TiMoN [I-4m2]; MACE-MPA-0 (machine-learned potential); elastic modulus C$_{44}$: 86.86 GPa; Hill-averaged Poisson ratio: 0.319; polycrystalline longitudinal sound velocity: 6.585 km s⁻¹; speed of sound (shear waves, polycrystal): 3.394 km s⁻¹; elastic-constant Debye temperature T$_D$: 491.4 K
HgZnSeS [P3m1, no. 156]; Stillinger-Weber (force field); elastic modulus C$_{44}$: 25.21 GPa; Hill-averaged Poisson ratio: 0.335; polycrystalline longitudinal sound velocity: 3.942 km s⁻¹; speed of sound (shear waves, polycrystal): 1.965 km s⁻¹; elastic-constant Debye temperature T$_D$: 228.3 K
thorium cobalt arsenide (ThCo$_2$As$_2$) [P4/nmm, no. 129]; MACE-MPA-0 (machine-learned potential); elastic modulus C$_{44}$: 73.63 GPa; Hill-averaged Poisson ratio: 0.322; polycrystalline longitudinal sound velocity: 4.795 km s⁻¹; speed of sound (shear waves, polycrystal): 2.459 km s⁻¹; elastic-constant Debye temperature T$_D$: 322.8 K
Cd2HgZn2S5 [R3m]; Stillinger-Weber (force field); elastic modulus C$_{44}$: 29.65 GPa; Hill-averaged Poisson ratio: 0.304; polycrystalline longitudinal sound velocity: 4.885 km s⁻¹; speed of sound (shear waves, polycrystal): 2.592 km s⁻¹; elastic-constant Debye temperature T$_D$: 304.5 K
Cd$_2$STe [P$\bar{4}$m2, no. 115]; PET-OMat-S+D3(BJ) (machine-learned potential); elastic modulus C$_{44}$: 16.72 GPa; Hill-averaged Poisson ratio: 0.373; polycrystalline longitudinal sound velocity: 3.494 km s⁻¹; speed of sound (shear waves, polycrystal): 1.570 km s⁻¹; elastic-constant Debye temperature T$_D$: 170.2 K
Al8AsP3Bi4 [R3m]; PET-MAD-S 1.6 (machine-learned potential); elastic modulus C$_{44}$: 27.80 GPa; max. Γ phonon freq. (computed cell): 401.1 cm-1; formation energy referenced to the R3m phases of Al$_2$AsBi and Al$_2$PBi: 1.254 meV per atom
intermetallic Co$_2$NiCu [I4/mmm, no. 139]; EAM (force field); elastic modulus C$_{44}$: 105.3 GPa; Hill-averaged Poisson ratio: 0.321; polycrystalline longitudinal sound velocity: 5.408 km s⁻¹; speed of sound (shear waves, polycrystal): 2.779 km s⁻¹; elastic-constant Debye temperature T$_D$: 413.8 K
NaLiTaNbO$_6$ [R3, no. 146]; MACE-MPA-0 (machine-learned potential); elastic modulus C$_{44}$: 47.56 GPa; max. Γ phonon freq. (computed cell): 896.0 cm-1; formation energy referenced to the R3 phases of Li$_2$TaNbO$_6$ and Na$_2$TaNbO$_6$: 17.70 meV per atom; Hill-averaged Poisson ratio: 0.259; polycrystalline longitudinal sound velocity: 5.560 km s⁻¹; speed of sound (shear waves, polycrystal): 3.172 km s⁻¹
Nb$_3$CN$_2$ [I4/mmm, no. 139]; PET-OMat-S (machine-learned potential); elastic modulus C$_{44}$: 100.1 GPa; Hill-averaged Poisson ratio: 0.282
intermetallic CoPdNi [I4mm, no. 107]; EAM (force field); elastic modulus C$_{44}$: 86.24 GPa
In5As2Sb3 [R3m]; DFT-PBEsol; elastic modulus C$_{44}$: 19.43 GPa; Hill-averaged Poisson ratio: 0.302; Vickers hardness (empirical model): 3.202 GPa; polycrystalline longitudinal sound velocity: 3.643 km s⁻¹; speed of sound (shear waves, polycrystal): 1.939 km s⁻¹; elastic-constant Debye temperature T$_D$: 203.0 K
InGaSb2 [P3m1]; PET-OMAD-S (machine-learned potential); elastic modulus C$_{44}$: 18.65 GPa; Hill-averaged Poisson ratio: 0.291; Vickers hardness (empirical model): 3.196 GPa; polycrystalline longitudinal sound velocity: 3.573 km s⁻¹; speed of sound (shear waves, polycrystal): 1.938 km s⁻¹; elastic-constant Debye temperature T$_D$: 203.8 K